Computed values

The reaction O-H* + Hf(NMe2)4 → O-Hf(NMe2)3* + HNMe2 (Hf(NMe2)4 = tetrakis(dimethylamido)hafnium) at a full inhibitor layer of 3-hexyne (bound by hexyne + H* → C6H11*; 3.1 per nm²) on O-covered TiN(111) (1 ML O in the sites the next N layer would occupy), 1/3 of the O carrying H (1.62 nm² slab cell, gas phase at 10 Pa) was studied in transition-state theory on rev-vdW-DF2//r2SCAN+rVV10 (remark: not checked against measurements; from a constrained structure, not a true saddle; with estimated vibrations), where its Arrhenius activation energy of the reaction from the adsorbed state at 250 °C equals 6.01 eV, its log10 of the surface reaction rate constant relative to the adsorbed state, k in s⁻¹, T = 250 °C equals -48.0 and its log10 of the fraction of impinging molecules that react at 250 °C equals -62.3.

Within transition-state theory on optB88-vdW//r2SCAN+rVV10, the reaction [C6H6N]* + MoCl5 → Cl* + [C6H6N]MoCl4* at a full inhibitor layer of aniline (bound by aniline → C6H6N* + ½ H2; 3.9 per nm²) on clean Cu(100) (1.01 nm² slab cell, gas phase at 10 Pa) (remark: not checked against measurements; from a constrained structure, not a true saddle; the adsorbed precursor is ionized, so this holds only at about one per cell; the top may be a constrained point on the way into the layer; with estimated vibrations) is found to have an Arrhenius activation energy of the reaction from the adsorbed state at 400 °C of 2.08 eV and a log10 of the surface reaction rate constant relative to the adsorbed state, k in s⁻¹, T = 400 °C of -2.7.

The reaction O-H* + SiMe2(nOct)(NMe2) → O-SiMe2(nOct)* + HNMe2 (SiMe2(nOct)(NMe2) = (dimethylamino)dimethyl(octyl)silane) on non-crystalline HfO₂ with 6.7 surface OH groups per square nanometer (2.39 nm² slab cell, gas phase at 10 Pa) was studied in transition-state theory on optB88-vdW//r2SCAN+rVV10 (remark: r2SCAN+rVV10 missed its lab check on sticking probabilities; a lower path may exist; includes a rearrangement of the surface; one patch of a glass that a learned potential made), where its Arrhenius activation energy of the reaction from the adsorbed state at 250 °C equals 1.63 eV and its log10 of the surface reaction rate constant relative to the adsorbed state, k in s⁻¹, T = 250 °C equals -5.6.

Within transition-state theory on optB88-vdW//r2SCAN+rVV10, the reaction C-H* + RuO4 → C-(RuO4·H)* on low-cristobalite SiO₂(101) carrying 4.9 surface-bound OCH₃ species per nm² (1.63 nm² slab cell, gas phase at 10 Pa) (remark: r2SCAN+rVV10 missed its lab check on sticking probabilities) is found to have an Arrhenius activation energy of the reaction from the adsorbed state at 250 °C of 0.83 eV, a log10 of the surface reaction rate constant relative to the adsorbed state, k in s⁻¹, T = 250 °C of 3.1, a decadic logarithm of the reverse reaction rate constant, k in s⁻¹, at 250 °C of -3.7 and a log10 of the fraction of impinging molecules that react at 250 °C of -8.3.